We ran DFT (r2SCAN) on the (21-31) surface of Ti6VO12 (R-3) and found that its surface energy is 1.0 J/m2. We ran DFT (r2SCAN) on the (001) surface of Fe2Co2Al (I4/mmm) and found that its surface energy is 2.5 J/m2. When La3RhSe2 (I4/mmm) is calculated with DFT (r2SCAN), the magnetic moment is 0.0 μB/atom. We ran an optimally tuned hybrid (PBE-based, with a spin-orbit correction) on Sr2Cu2ZnO2S2 (I4/mmm) and found that its calculated excess of the least direct gap over the band gap, by the optimally tuned hybrid is 0.11 eV. We ran r²SCAN+rVV10 on CsTe4 (P21/c) and found that its magnetic moment is 0.0 μB/atom. When chalcopyrite MgSnP2 is calculated with DFT (r2SCAN), the electronic permittivity by r2SCAN is 8.09. When CaYO(BO3) (Pnma) is calculated with DFT (r2SCAN), the density is 3.77 g/cm³, the energy above competing phases is -8 meV/atom and the cohesive energy is 6.78 eV/atom. When KLuZnTe3 (Cmcm) is calculated with hybrid DFT (HSE06), the calculated band gap is 2.1 eV. When the NiFe8Ga7Te8O48(001) surface (C2) is calculated with DFT (r2SCAN), the surface energy is 0.9 J/m2. We ran DFT-PBEsol on the Hf4PdAg(001) surface (P4/mmm) and found that its surface energy is 1.6 J/m2. We ran r²SCAN+rVV10 on Hg7Cd8AuTe8Se8 (P1) and found that its shear modulus is 11 GPa and its Young's modulus is 31 GPa. When a neutral N vacancy in LaTaN3 (P21/c) is calculated with DFT (r2SCAN), the change of the net moment by a vacancy is 0.00 μB. We ran hybrid DFT (HSE06) on Sr3Si2As4 (C2/c) and found that its calculated least direct gap is 1.54 eV and its calculated band gap with spin-orbit coupling is 1.51 eV. We ran r²SCANh on Cu24Ta8OSe31 (R3m) and found that its volume is 23 Å³/atom. When the (01-18) surface of AgHf4N3 (R-3m) is calculated with DFT (r2SCAN), the surface energy is 1.7 J/m2. We ran DFT (r2SCAN) on La3SnO6 (R3) and found that its formation energy is -3.1 eV/atom. We ran DD-RSH-CAM with spin-orbit coupling on Ag2GaBSe4 (I-4) and found that its calculated excess of the least direct gap over the band gap by DD-RSH-CAM is 0.00 eV. We ran DFT (r2SCAN) on the (023) surface of Ti4BeN2 (Cmcm) and found that its surface energy is 2.4 J/m2. When a neutral C vacancy defect in Zr3TiC4 (R-3m) is calculated with DFT (r2SCAN), the change of the net moment by a vacancy is 0.00 μB. When Ga2SeS (P-3m1) is calculated with an optimally tuned hybrid (PBE-based), the tuned share of exact exchange at short range is 26.9 % and the spread of the Wannier function that it's tuned on is 2.19 Å². We ran an optimally tuned hybrid (PBE-based) on Sr3CaHf4O12 (Pm) and found that its tuned share of exact exchange at short range is 27.2 % and its spread of the Wannier function that it's tuned on is 1.25 Å². We ran the study of adsorption in HSE06 (starting from r²SCAN+rVV10's structures) on the AlSbSe3(010) surface (Cmc21) and found that its adsorption energy of H by HSE06 is 1.70 eV. When the Cd5In2Te8(301) surface (I-4m2) is calculated with r²SCAN+rVV10 (remark: perhaps lowered by a distortion), the surface energy is 0.5 J/m2. When the MgZn3Te4(110) surface (P-43m) is calculated with r²SCAN+rVV10, the surface energy is 0.4 J/m2.